| crystal | space group | case | theory | remark | result |
|---|---|---|---|---|---|
| Mg6Ga5N | R-3c | neutral Ga vacancy (10-fold site), 24-atom cell | DFT-PBEsol | - | density of states within about 0.4 eV of the Fermi level 0.241 states/eV per atom |
| AgGaSn<sub>2</sub> | P4/mmm | - | PBEsol+SOC | - | density of states within about 0.4 eV of the Fermi level 0.387 states/eV per atom |
| PtAgF<sub>6</sub> | R-3 | neutral Ag<sub>Pt</sub> center, periodic cell with 32 atoms | HSEsol | - | density of states within about 0.4 eV of the Fermi level 0.249 states/eV per atom |
| Ca<sub>2</sub>AgAl<sub>7</sub> | P4mm | neutral C<sub>i</sub> center, periodic cell with 40 atoms | BEEF-vdW | - | density of states within about 0.4 eV of the Fermi level 0.316 states/eV per atom |
| TaVW<sub>4</sub> | P4/mmm | - | DFT-PBEsol | - | density of states within about 0.4 eV of the Fermi level 0.479 states/eV per atom |
| CaV2Ga4 | I4/mmm | - | DFT-PBEsol | - | density of states within about 0.4 eV of the Fermi level 0.691 states/eV per atom |
| HfMoSn3Se10 | Cm | - | vdW-DF-cx | - | density of states within about 0.4 eV of the Fermi level 0.364 states/eV per atom |
| HfTi4C2N3 | R3m | P substituting for C (next to 6 Ti), 1 in 8 | DFT-PBEsol | - | density of states within about 0.4 eV of the Fermi level 0.336 states/eV per atom |
| MnFeNi<sub>2</sub> | P4/mmm | Al<sub>Ni</sub> center, sublattice concentration 1/16 | optPBE-vdW | - | density of states within about 0.4 eV of the Fermi level 1.063 states/eV per atom; net spin moment of the cell 0.002 μB; largest spin moment on one atom 2.762 μB |
| Pt<sub>9</sub>CuIn<sub>2</sub> | P4/mmm | neutral C<sub>i</sub> center, periodic cell with 24 atoms | TM | - | density of states within about 0.4 eV of the Fermi level 0.694 states/eV per atom |
| KCeSe4 | P4/nbm | - | EV93 | - | density of states within about 0.4 eV of the Fermi level 0.839 states/eV per atom; spin polarisation near the Fermi level 74.85 %; largest spin moment on one atom 0.842 μB |
| RuNi<sub>8</sub> | I4/mmm | - | DFT-r2SCAN | - | density of states within about 0.4 eV of the Fermi level 0.978 states/eV per atom; spin polarisation near the Fermi level -57.50 %; largest spin moment on one atom 1.604 μB |
| Y<sub>4</sub>GaTeSe<sub>2</sub> | P2/m | neutral Ga<sub>Te</sub> center, periodic cell with 32 atoms | DFT (LDA) | - | density of states within about 0.4 eV of the Fermi level 0.404 states/eV per atom |
| CoPtNi6 | P-6m2 | neutral Pt-on-Ni antisite (site 1 of 2), 24-atom cell | DFT-HSE06 | doubtful: the cells may be in different spin or electronic states, so their differences needn't come from the stated change | density of states within about 0.4 eV of the Fermi level 0.266 states/eV per atom; spin polarisation near the Fermi level -25.38 %; net spin moment of the cell 23.17 μB; largest spin moment on one atom 2.221 μB |
| MgScPd<sub>6</sub> | P4/mmm | neutral Mg<sub>Sc</sub> center, periodic cell with 32 atoms | DFT-PBEsol | - | density of states within about 0.4 eV of the Fermi level 0.833 states/eV per atom |
| LuPt<sub>2</sub>Si<sub>2</sub> | P4/nmm | neutral Lu<sub>i</sub> center, periodic cell with 30 atoms | DFT-HSE06 | - | density of states within about 0.4 eV of the Fermi level 0.267 states/eV per atom |